We ran rev-vdW-DF2//r2SCAN+rVV10 on the reaction GeH4(g) + H* → GeH3* + H2(g) (exchange with a surface group; the molecule's Ge atom gives one of its own H atoms to the leaving group, and takes the surface's) at a surface Sn atom next to Ge on Ge(001)-(2×1)-H surface (periodic surface cell, 2.56 nm²) (remark: not checked against measurements) and found that its binding energy before reaction (negative if bound) is -0.19 eV and its energy of reaction from isolated reactants to isolated products, at the best site identified is -0.58 eV.
When the band of the skeletal bend at CH bonded to two C and Ir (the 4th highest in wavenumber of 4 such; 2 modes per cell) at the reacting site after the step RuCp2 → Ru(C5H5)* + C5H5* on Ir(111), with a quarter layer of O in fcc hollows (2×2) (supercell cross-section 1.0 nm²) is calculated with DFT (PBEsol) (remark: such values missed their lab check in r2SCAN+rVV10; the product may have lower forms), the intensity-weighted centroid of the harmonic frequencies is 418 cm⁻¹.
When Mo replacing Ti in rutile TiO2 (net magnetization 1 μB (q = +1), 2 μB (q = 0)) is calculated with DFT (r2SCAN) (remark: depends on the cell's size; this method missed its lab check), the (0/+) defect level above the top of the valence band is 1.89 eV and the (0/+) defect level below the bottom of the conduction band is 0.32 eV.
We ran PBEsol on HSE06 geometries on an O vacancy with added S (charge 0; 1.6 Å into the amorphous InGaZnO4 from the interface; nearest its centre are S at 0.0 Å, Ga at 2.3 Å and In at 2.5 Å) in a stack of amorphous Al2O3 film on amorphous InGaZnO4 (remark: atoms' shifts narrowly missed their lab check; one small model of the interface) and found that its initial-state Ga 2p binding energy shift due to the defect, for a single atom 2.3 Å from the defect centre is 0.67 eV, its initial-state In 3d binding energy shift due to the defect, for a single atom 2.5 Å from the defect centre is 0.17 eV, its initial-state In 3d binding energy shift due to the defect, for a single atom 2.6 Å from the defect centre is 0.22 eV, its initial-state In 3d binding energy shift due to the defect, for a single atom 2.8 Å from the defect centre is 0.14 eV, its initial-state O 1s binding energy shift due to the defect, for a single atom 2.9 Å from the defect centre is -0.15 eV and its initial-state O 1s BE shift due to the defect for the atom with the lower of 2 distinct values 3.0 Å from its center is -0.13 eV.
When an O atom (bonded to 1 Ga and 3 Zn; 3.98 Å from the defect) at interstitial H (charge -1; as a hydroxyl; nearest metals Ga at 2.5 Å, Ga at 2.6 Å, Zn at 2.6 Å, Zn at 2.9 Å and Zn at 3.4 Å) in a-Ga-Zn-O (cation ratio Ga:Zn = 1:1) is calculated with HSE06 on r2SCAN geometries (remark: such values missed their lab check; a learned potential made the glass; metals trap two of the electrons; includes a lasting rearrangement of the glass), the C_Q(¹⁷O) is -1.43 MHz.
When the ligand transfer F* + Al(CH3)3 → CH3* + AlF(CH3)2, which hands CH3 to a top Hf atom (originally bonded to 6 F; already with 1 CH3 in place of as many F) on HfF4(100) (1.52 nm² cell) is calculated with r2SCAN+rVV10 (remark: not checked against measurements), the initial-state adsorption energy E_ads (negative values indicate binding) is -1.20 eV, the ΔE from separated reactants to adsorbed products, prior to desorption is -1.40 eV and the reaction energy ΔE = E(separated products) − E(separated reactants), lowest-energy surface structure found is 0.46 eV.
When interstitial H in amorphous In-Sn oxide (In:Sn = 9:1) (charge -1, as a hydroxyl whose O is bonded to In at 2.10 Å, In at 2.15 Å, with the next O 1.68 Å from H) is calculated with DFT (r2SCAN) (remark: a learned potential made the glass; this method's wavenumbers just missed their lab check), the harmonic O-H stretching frequency is 3210 cm⁻¹, the O–H distance is 0.990 Å and the net Bader charge of H is 0.62 e.
We ran r2SCAN+rVV10 on the reaction Si-O + H2 → Si-H + H-O of one molecule with one Si-O bond in amorphous-phase Al2SiO5 (one site chosen for a low-lying TS, bond length 1.57 Å, attacked Si neighbors: 4 O, leaving O neighbors: 1 Si + 1 Al, Si–O–Al angle: 147°) (remark: a learned potential made the glass; the attacked bond doesn't fully break) and found that its calculated product-state energy gap of the cell at the Gamma point is 4.05 eV.
When In on Hf's site near the interface of amorphous HfO2 on amorphous InGa3Zn2O8 (1.8 Å into the amorphous HfO2 from interface 1, at a site bonded to 6 O) is calculated with DFT (r2SCAN) (remark: one site in one model; a metastable level in HSE06; the same calculation in HSE06 missed its lab check), the Et − Ev (0/-1), a-InGa3Zn2O8 is 0.56 eV.
We ran DFT (PBEsol) on the band of the wag of NH2 bonded to Hf and Si (the 4th highest in wavenumber of 4 such; one mode per cell) at the reacting site after the step N-H* + HfBr4 → N-HfBr3* + HBr on (0001) face of beta-Si3N4 carrying 6.0 NH2 sites and 6.0 NH sites per nm² (supercell cross-section 1.5 nm²) (remark: not checked against measurements; the product may have lower forms; less sure, as it couples to atoms that were held) and found that its out-of-plane IR intensity per cell is 16 km/mol.
We ran HSE06 ΔSCF on r2SCAN+rVV10 geometries on a C atom (bonded to H, 2 C and Ru; C-C 1.44 to 1.49 Å, C-Ru 2.22 Å; one of 2 alike) of intact adsorbed Ru(EtCp)2 on p(2×2) asymmetric-dimer reconstruction of clean Ge(100) (θ = 0.78 nm⁻²) (remark: its lab check passed, but had no case like this; partly dissociated, with a bond stretched by over 18%) and found that its C 1s core ionization energy (relative to the vacuum level of the surface with no adsorbate, calibrated using one experimental peak) is 289.03 eV.
When the mean spectrum of 8 random O atoms in amorphous In-Zn oxide (In:Zn = 1:2) (defect-free, quenched sample 1, 1 eV broadening, energy scale calibrated to ZnO's measured peak) is calculated with r2SCAN with half a core hole (remark: such values missed their lab check; a learned potential made the glass), the O K-edge XANES onset energy at σ = 0.25 Mb is 531.38 eV, the center of mass of the O K-edge XAS spectrum between 528 and 548 eV is 538.50 eV, the O K-edge XANES peak energy (peak 1 of 2) is 534.2 eV and the energy of the 2nd of 2 peaks in the O K-edge XANES is 537.1 eV.
We ran r2SCAN+rVV10 on an orthorhombic (Pca2_1) Hf0.5Zr0.5O2(001) ferroelectric capacitor with W(110) electrodes at zero bias (single-domain ordered alloy film of 8 cation planes at a biaxial strain of -1%, atomically sharp contacts to bcc tungsten strained to match it, polarization with respect to the cubic fluorite phase) (remark: not checked against measurements) and found that its out-of-plane E-field in the film (negative if depolarizing) is 2.3 MV/cm.
When the gas-phase Ni(acac)2···(CH3)3CNH2 reactant complex for protolysis to Ni((CH3)3CNH)(acac) + acetylacetone (triplet; Hacac: acetylacetone (enol), acac: acetylacetonate) is calculated with ωB97X-V, the r(Ni–O) of the scissile bond is 1.99 Å, the bond order (Mayer) of the Ni–O bond broken on going from reactants to products is 0.92, the r(H–N) of the scissile bond is 1.02 Å, the bond order (Mayer) of the H–N bond broken on going from reactants to products is 0.97, the distance between the Ni and N atoms that become bonded in the reaction is 2.08 Å and the Mayer bond order of the Ni–N bond formed in the reaction is 0.43.
We ran DFT (r2SCAN) on an O vacancy near the SiO2/Al0.25Ga0.75N interface, polar faces of Al0.25Ga0.75N (3.0 Å into the amorphous SiO2 from interface 1, the metal face, (0001), of Al0.25Ga0.75N against SiO2, total charge 0, reaction: Si-Si + H2O → Si-OH + H-Si) (remark: one path at one site in one model; may include a change elsewhere in the stack; only H's modes are counted; not checked against measurements) and found that its ΔZPE of the forward barrier for H is -0.147 eV, its zero-point energy contribution to the forward reaction barrier for deuterium is -0.104 eV, its ΔE_ZPE,rev (H) is -0.087 eV, its ΔE_ZPE,rev (D) is -0.061 eV, its ZPE correction to the reaction energy (H) is -0.060 eV and its change in reaction energy due to zero-point energy, deuterated is -0.043 eV.
When a substitutional In dopant in cubic diamond (C) (net magnetization 1 μB (q = 0), 0 μB (q = -1)) is calculated with DD-r2SCAN (remark: such values missed their lab check), the E_rel (q = 0, from the q = -1 geometry) is 0.18 eV, the HR factor, q = 0, starting at the q = -1 geometry is 2.3, the energy of the effective phonon mode at charge 0, 1D configuration coordinate for the 0/-1 transition is 80 meV, the E_rel (q = -1, from the q = 0 geometry) is 0.19 eV, the HR factor, q = -1, starting at the q = 0 geometry is 2.3 and the energy of the effective phonon mode at charge -1, 1D configuration coordinate for the 0/-1 transition is 86 meV.